First-principles data

Crystal, Symmetry, Case, Method, Result
zinc-blende gallium phosphide, "F4̄3m, #216", "As_Ga, charge 0", r²SCAN, q_Bader(P) averaged over 4 atoms 2.5 Å from the defect center -0.70 e; q_Bader(Ga) averaged over 3 atoms 3.8 Å from the defect center 0.80 e; q_Bader(Ga) averaged over 8 atoms 3.9 Å from the defect center 0.80 e
SiC (silicon carbide), "P6₃mc, #186", "phosphorus occupying the carbon site at a single Shockley fault with (4,2) stacking on the (0001) plane, 6H polytype, Zhdanov numbers counted towards the Si face, charge +1", r²SCAN, "net atomic charge of P from Bader analysis, site nearest the fault plane -2.19 e; nearest-neighbor distance of P on the site nearest the fault plane 2.146 Å; Q_Bader(P), far from the fault -2.17 e; nearest-neighbor distance of P far from the fault 2.143 Å"
Al₃Sc (scandium trialuminide), "Pm3̄m, #221", "Pᵢ, most stable site, P next to 5 Al and 4 Sc, host Al displaced off the lattice sites", r²SCAN, QTAIM atomic charge q(P) -2.72 e; Bader atomic volume of phosphorus 25.5 Å3
zinc-blende InP, F-43m, "Mg on In's site, charge -1", r²SCAN, q_Bader(P) averaged over 4 atoms 2.5 Å from the defect center -1.05 e; q_Bader(In) averaged over 11 atoms 4.1 Å from the defect center 0.82 e
NiSi, Pnma, "P migration by the interstitial mechanism, at rest P takes a site of Ni and pushes that atom out, at the highest saddle for diffusion within the (001) plane, P next to 4 Ni and 2 Si, host Ni displaced off the lattice sites", r²SCAN, QTAIM atomic charge q(P) -1.05 e; Bader atomic volume of phosphorus 15.2 Å3
Ir (iridium), "Fm3̄m, #225", phosphorus replacing iridium at the intrinsic stacking fault on the (111) plane, r²SCAN, "net atomic charge of P from Bader analysis, site nearest the fault plane 0.19 e; nearest-neighbor distance of P on the site nearest the fault plane 2.383 Å; Q_Bader(P), far from the fault 0.16 e; nearest-neighbor distance of P far from the fault 2.425 Å; relaxation volume Ω_rel in the bulk-like region distant from the fault -0.1 Å3"